First-principles data

r²SCAN gives NbSi2C3 (No. 119) (-2% axial strain in the [001] direction) a mean atomic volume of 11.6 Å3/atom.